Cr2 Li2 N8 O1 Sr6 [P-1, No. 2] / r²SCAN / bulk over shear modulus: 1.77 / longitudinal sound speed: 5.68 km/s / transverse sound speed: 3.22 km/s / mean sound speed: 3.58 km/s / Debye temperature: 432 K / minimum lattice thermal conductivity: 1.1 W/(m K)